DFT results

1. monoclinic O2Zr, Ge(Zr)-Ge(Zr), charge +1, spin 1/2, about Ci symmetry, nucleus: Zr with 7 O at 2.05 to 2.30 Å, 4.52 Å from the atom with the most spin, mean of 2 alike: HSE (remark: the isotropic part is numerically unsure by about 3 MHz; the isotropic part lacks core polarization) smallest-magnitude principal value of the ⁹¹Zr hyperfine tensor -0.38 MHz, intermediate-magnitude principal value of the ⁹¹Zr hyperfine tensor -0.41 MHz, A(⁹¹Zr) principal value (largest in magnitude) -0.84 MHz